crystal, space group, functional, result
ordered Sn1.5Ge1.5Pb, #160, HSE, DOS near EF (about ±0.2 eV) 0.068 states/eV per atom
MgPd3Pt2, #164, HSE, DOS near EF (about ±0.2 eV) 0.547 states/eV per atom; elastic stiffness constant C11 274.8 GPa; elastic stiffness constant C12 152.1 GPa; elastic stiffness constant C13 90.34 GPa; elastic stiffness constant C33 346.8 GPa; elastic stiffness constant C44 29.21 GPa